PtS (P42/mmc) by WC → lowest q = 0 optical phonon frequency ν_opt (minus sign if imaginary) 104.8 cm⁻¹
CrSiTe3, two-dimensional (2D) nanosheet by HSE06 → valence band maximum below the vacuum level 5.38 eV
211 MAX phase V2AlC, -1% (0001) biaxial strain by SCAN → calculated energy gap 0.00 eV; vs measured: unstrained V2AlC (MAX phase, P63/mmc): band gap 0 eV (a metal, no gap)
KYMo2O6 (#123) by r²SCAN → calculated energy gap 0.00 eV
ordered In0.5Ga0.5P (#156), P3m1 configuration, 50% heteroatomic pairs by GFN1-xTB (tight binding) → average volume per atom 24.1 Å³ per atom
Au3Cd (#225) by PBEsol (remark: without LO-TO splitting) → highest Γ-point phonon frequency 136 cm⁻¹
CrI3, sheet by HSE06 → calculated energy gap 2.03 eV
KCdI3 (#221), at 4 gigapascals by PBEsol (remark: without LO-TO splitting) → highest Γ-point phonon frequency 175 cm⁻¹
rock-salt MnS by LDA (remark: not the ground state) → N(E) within ~0.2 eV of EF 0.845 states/eV per atom, avg. Fermi velocity vF 5.454 10⁵ m/s, spin polarisation near the Fermi level -31.01 %, maximum site-projected spin moment 3.173 Bohr magnetons; vs measured: ordered moment 5 μB (α, for Mn, low temperature, neutron diffraction)
Ga2AlP3 (#156) by GW (G0W0@PBE) → calculated energy gap 2.23 eV
AuHgSn8 (#21) by SevenNet-l3i5 (machine-learned potential) → average volume per atom 27.6 Å³ per atom
SnReSe4 (#10) by PBEsol (remark: doubtful: the run may have ended in a false, metastable or unconverged electronic or spin state) → net magnetization 0.13 μB per atom
BaTiO3 (#221), in the PbTiO3 lattice by PBEsol → electron effective mass m* 0.55 m_0; vs measured: unstrained BaTiO3 (P4mm): electron mass 6.5 m_e
Ba2ZrGeO6 (#38) by PBEsol → B0 125 GPa
ZnIn6SiN8 (#6) by GFN1-xTB (tight binding) → B0 71 GPa
Si2CGe (#8), +2% (010) biaxial strain by PBEsol → total energy per atom referenced to zero strain 7.399 meV/atom, average of the two in-plane principal stresses (tension taken as positive) 4.189 GPa